## TiMoC (R3m, no. 160), neutral vacancy on the carbon sublattice (site 2 of 2), 24 atoms/cell
DFT (r2SCAN) results
density of states within about 0.4 eV of the Fermi level: 0.694 states/eV per atom

## Sr₄Al₂Ge₂AsP (Pm, no. 6)
DFT (PBEsol) results
volume: 28.2 Å³/atom

## Sn₄Bi₂P (R3̄m, no. 166)
DFT (PBEsol) results
bulk modulus: 49 GPa

## Sc₃Ru₂Co (P4/mmm, no. 123)
vdW-DF3-opt1 results
density of states within about 0.2 eV of the Fermi level: 0.717 states/eV per atom

## Ag4TeO5 (I4/m), (001) surface, 7.8 Å film
DFT (PBEsol) results
surface energy: 0.66 J/m2

## Sr₂LuNbO₆ (P2₁/c, no. 14), (010) slab, film 11.6 angstroms in thickness
vdW-DF-cx results
remark: doubtful: it includes the strain energy of another functional's geometry
surface energy: 1.45 J/m2

## CsCrVCl₆ (P312, no. 149), (112̄0) slab, film 6.2 angstroms in thickness
hybrid DFT (HSE06) results
electron affinity: 4.34 eV

## YAuO (P4/nmm), Ta substituting for Y, 1 in 8
WC results
remark: doubtful: it includes the strain energy of another functional's geometry
substitution energy: 2.89 eV

## Cs₂MoOBr₅ (I4mm, no. 107), (100) slab, film 3.7 angstroms in thickness
hybrid DFT (HSE06) results
electron affinity: 3.90 eV

## InSbSe₂ (R3̄m, no. 166), arsenic at the selenium position, substituted fraction x = 1/14
r2SCAN+D4+SOC results
remark: doubtful: it includes the strain energy of another functional's geometry
substitution energy: 0.50 eV

## Ga₅AlAs₅Sb (Pm, no. 6), neutral aluminum-on-gallium antisite (site 1 of 5), 24-atom supercell, elemental reference states
DFT (LDA) results
remark: doubtful: it includes the strain energy of another functional's geometry
formation energy: -0.27 eV

## NbSn3S8 (C2/m)
HSE06+D3(BJ) results
remark: doubtful: it includes the strain energy of another functional's geometry
formation energy: -0.70 eV/atom